Simulation summary

At the ωB97M-V/SMD//B3LYP-D4 level, the second intermediate in the aqueous cleavage of the B-O bond of B(OH)2-OSi(OH)3 (a cluster model of borosilicate glass) by acid hydrolysis with H3O⁺ (6 further explicit waters, etchant at 1 mol/L, associative path; at this point: adduct) shows a Wiberg bond order between the central B and the leaving O of 0.59, a q_IAO(central B) of 0.91 e and an IAO charge q(O) of the leaving atom of -0.76 e.